Computed values

r2SCAN+rVV10 with independent particles and G0W0's gap, at 450 nm predicts that Rb2Sn2O3 (space group I2_13, #199) (gap: G0W0, wavelength: 450, thickness: 500) has an index of refraction at λ = 450 nm (if hν is below the direct bandgap) of 2.25 and a double refraction at 450 nm (if that is longer than the direct-gap wavelength) of 0.000.